At the DFT (r2SCAN) level, rhombohedral BaUO4 (R-3m) shows a B0 of 139 GPa.

According to DFT (r2SCAN), orthorhombic EuPtAl (Pnma) has a B0 of 87 GPa.